First-principles data

product complex of the gas-phase reaction RuCp2 + Si(CH3)(OSiH3)3 → Ru(CH3)Cp + Si(OSiH3)3(cyclo[CHCHCHCHCH]), singlet; second reactant: a molecular model of a methyl; surface modeled: a low-k organosilicate
functional: ωB97X-D3(BJ)
ΔS(298 K, 1 bar) relative to separated reactants: -185.3 J/(mol K)
net Hirshfeld charge on the first reactant moiety: 0.16 e

gas-phase silylation reaction HfCl<sub>4</sub> + SiH<sub>4</sub> → Hf(SiH<sub>3</sub>)Cl<sub>3</sub> + HCl
functional: PW6B95-D3(BJ)//ωB97X-D3(BJ)
remark: not checked against measurements; the saddle lies below the separated products
enthalpy of the singlet transition state relative to the separated reactants at 298 K: 194.1 kJ/mol

Ru(CH3C(O)CHC(CH2)O)(acac)2 adsorbed on Ru(0001), acac: acetylacetonate
functional: r²SCAN+rVV10//rev-vdW-DF2
remark: the same calculation in rev-vdW-DF2 missed its lab check; close to its periodic image, so may depend on the cell's size
formation energy taking Ru(s), CH<sub>4</sub>(g), H<sub>2</sub>O(g) and H<sub>2</sub>(g) as the reference states: 13.51 eV

the aqueous equilibrium [Ga(H2O)6]³⁺ + C6H5O7³⁻ ⇌ [Ga(C6H5O7)(H2O)3] + 3 H2O, ligand, in any protonation state: citrate
functional: LC-ωPBE-D3(BJ)/SMD//B3LYP-D4 with no outer waters
remark: the same calculation in ωB97M-V/SMD missed its lab check; the method's mean absolute error on like measurements is 8.8 log units
lg K for complex formation at 25 °C: 37.8

the reaction cyclo[CCCHCHCH]* → CHCHCHCC* on Ni-terminated δ-Ni2Si(100) (axes b < a < c)
functional: RPBE//rev-vdW-DF2
remark: not checked against measurements
reaction energy with each species adsorbed separately: 0.89 eV

beta-Ga<sub>2</sub>O<sub>3</sub>, gallium-site mercury, lowest formation energy configuration for each q
functional: DD-r²SCAN
remark: not checked against measurements
trap level E<sub>t</sub> − E<sub>v</sub> (1+/0): 1.77 eV
∂(ε(+1/0) − E<sub>VBM</sub>)/∂P: 11 meV/GPa
pressure coefficient of the depth of the (+1/0) charge transition level below the conduction band edge: 34 meV/GPa

α-cristobalite SiO2(101) with 4.9 single silanols per nm², Cl atom (in ClF2; bonded to 2 F, and to O of the surface) of reacted ClF3 (split into ClF2HO (with OH from the slab, with no bond to the surface) and F (on Si)), coverage 0.61 per nm²
functional: r²SCAN ΔSCF on r²SCAN+rVV10 geometries
remark: not checked against measurements; other products may be lower; less sure, as electrons probably drifted into a level that the hole pulls down
Cl 2p3/2 BE shift from Cl with 3 bonded F neighbors in ClF<sub>3</sub> vapor: -2.32 eV
Cl 2p3/2 BE shift due to final-state effects, referenced to Cl with 3 bonded F neighbors in ClF<sub>3</sub> vapor: -1.16 eV

Si<sub>3</sub>Ge (space group P-4m2) in which Sn replaces 1.56% of the Ge atoms (1.9×10²⁰ cm⁻³), long-range-ordered alloy, regularly spaced neutral dopants, constrained to the pristine r2SCAN cell, no SO coupling
functional: TASK on r²SCAN geometries
remark: not checked against measurements
theoretical E<sub>C</sub> − E<sub>V</sub> of the undoped host: 0.757 eV
theoretical energy gap between the highest occupied and lowest unoccupied bands of the doped cell on the k-point mesh: 0.746 eV